Computed values

Q: What does AM05 give for monoclinic HfCs2Cl4Br2 (space group C2/m) (under biaxial strain of +3% in the (100) plane, other dimensions fixed)?
A: The calculated smallest direct gap is 3.728 eV.

Task: estimate the DFT (LDA) result for triclinic Ca4AsP11 (space group P1) (biaxial ε∥ = +2%, (100) plane).
Answer: calculated smallest direct gap 1.131 eV

Task: estimate the PBE0 result for tetragonal Hg2LiBSe4 (space group I-4) (biaxial ε∥ = -1.5%, (001) plane).
Answer: calculated smallest direct gap 2.367 eV, strain energy per atom 2.492 meV per atom and mean in-plane stress (negative in compression) -1.185 GPa

Q: What does DFT-HSE06 give for monoclinic AlBN2 (space group Cm) (biaxial ε∥ = -0.5%, (100) plane)?
A: The calculated smallest direct gap is 4.922 eV.

Q: What does DFT (LDA) give for tetragonal LuSb2O4Cl (space group P4/mmm) (biaxial ε∥ = +1.6%, (100) plane)?
A: The calculated smallest direct gap is 1.486 eV.

Task: estimate the PBEsol+U result for rhombohedral yttrium orthoaluminate (YAlO3) (space group R-3c).
Answer: calculated smallest direct gap 5.095 eV

Task: estimate the DFT-r2SCAN result for monoclinic ZnMg3S3Te (space group Pm).
Answer: calculated smallest direct gap 2.628 eV

Task: estimate the rMGGAC result for rhombohedral NaPSe2 (space group R-3m).
Answer: calculated smallest direct gap 1.438 eV

Task: estimate the HISS result for orthorhombic Ga3Ir3TiHf2Mg3 (space group Imm2) (biaxial ε∥ = +1.2%, (001) plane).
Answer: calculated smallest direct gap 1.802 eV

Task: estimate the DFT-HSE06 result for rhombohedral GeSb2S4 (space group R-3m) (under biaxial strain of -3% in the (0001) plane, other dimensions fixed).
Answer: calculated smallest direct gap 0.591 eV

Task: estimate the DFT-HSE06 result for LaTiBiO6 (space group P312) (on the lattice of LaZrBiO6).
Answer: calculated smallest direct gap 3.183 eV

Task: estimate the DSH result for orthorhombic Ti3GeO8 (space group Pmmm).
Answer: calculated smallest direct gap 3.833 eV

Q: What does DFT-HSE06 give for Ba2PdPtH8 (space group C2/m)?
A: The calculated smallest direct gap is 3.338 eV and the directional harmonic mean hole mass ⟨1/mh*⟩⁻¹ is 0.592 m₀.

Q: What does ωB97X give for CsKMg2Sb2 (space group P4mm)?
A: The calculated smallest direct gap is 5.512 eV.

Task: estimate the DFT-HSE06 result for rhombohedral SbP3 (space group R3).
Answer: calculated smallest direct gap 1.470 eV

Q: What does r2SCAN+D3(BJ) give for rhombohedral Ca2NaKBr6 (space group R3)?
A: The calculated smallest direct gap is 5.249 eV.

Q: What does DFT-HSE06 give for orthorhombic Hg2Mg2STe3 (space group Pmm2)?
A: The calculated smallest direct gap is 1.155 eV.

Q: What does DFT-r2SCAN give for CuPN2 (space group I-42d) (-0.8% biaxial strain in the (110) plane)?
A: The calculated smallest direct gap is 2.368 eV.

Q: What does DFT-PBEsol give for tetragonal Ga2CaSiN4 (space group I-42m) (under 12 GPa)?
A: The calculated smallest direct gap is 2.242 eV.

Q: What does DFT-HSE06 give for tetragonal Au5LaF8 (space group I-4m2) (keeping the LaAg5F8 lattice)?
A: The calculated smallest direct gap is 1.991 eV.

Q: What does DFT-PBEsol give for monoclinic Mg6SSe2Te3 (space group Pm) (under biaxial strain of +2.4% in the (100) plane, other dimensions fixed)?
A: The calculated smallest direct gap is 1.827 eV.

Q: What does DD-r2SCANH+SOC give for cubic calcium indate (CaIn2O4) (space group Fd-3m)?
A: The calculated smallest direct gap is 4.762 eV.
Measurements on CaIn2O4 (Pnma) find a band gap of 3.2 eV (powder, approximate, RuO2-loaded photocatalyst).

Task: estimate the mTASK result for rhombohedral Ge4SF6 (space group R3) (under 4.5 GPa).
Answer: calculated smallest direct gap 4.301 eV

Task: estimate the BLYP result for zinc-blende beryllium sulfide (space group F-43m).
Answer: calculated smallest direct gap 5.739 eV